alpha-quartz silicon dioxide, H-F pair (H_i–F_O), spin magnetic moments of 0 and 1 μB in charge states +2 and +1, respectively, metastable in charge state +1 by HSE (remark: one charge is never the lowest (negative U); the pair isn't bound at some charges; one vibration describes it poorly; from an extrapolated curve; such values missed their lab check) => electron–phonon coupling strength (Huang–Rhys factor) in charge state +1, from the geometry of charge state +2 170